formula  system  method  remark  result
adsorbate-free Cu (111) facet  surface Cu atom (bonded to 9 Cu, and to Al of the adsorbate; 0.1 Å below the adsorbate-free surface's top heavy atom) beside intact adsorbed AlMeCl2, at a coverage of 1.14/nm²  r2SCAN ΔSCF on r2SCAN+rVV10 geometries  its lab check passed, but had no case like this  core-level Cu 2p3/2 binding energy (from the Fermi level, calibrated to one measured line) 932.94 eV; core-level Cu 2p3/2 binding-energy shift (relative to the substrate's own line) 0.14 eV; initial-state part of the Cu 2p3/2 shift (relative to the substrate's own line) 0.18 eV; final-state (screening) part of the Cu 2p3/2 shift (relative to the substrate's own line) -0.04 eV
clean Cu2O(111) surface  surface Cu atom (bonded to O, and to O of the adsorbate; 0.6 Å below the adsorbate-free surface's top heavy atom) beside intact adsorbed acetylacetone (enol), at a coverage of 0.81/nm²  r2SCAN ΔSCF on r2SCAN+rVV10 geometries  its lab check passed, but had no case like this; another termination may be more stable; the surface is metastable, as it has a lower form; includes a rearrangement of the slab; its calibration, in a metal, may not carry over; less sure for a transition metal in a compound  core-level Cu 2p3/2 binding energy (from the vacuum level of the adsorbate-free surface, calibrated to one measured line) 937.68 eV